First-principles data

crystal	space group	theory	result	expt.
FeNi3	I4/mmm	r2SCAN meta-GGA	net spin moment 1.27 μB/atom	Fe0.25Ni0.75 (Pm-3m): saturation moment per atom 1.22 μB (single crystal, 300 K, atomically ordered, volume magnetization)
trigonal LiCsGeF6	P312	HISS	effective mass of electrons 0.59 mₑ	-